Simulation summary

K₂Hf₃O₆(O₂) (C2/m, No. 12) by HSE06, of the electrons alone, at long wavelengths -> birefringence 0.135, refractive index 1.678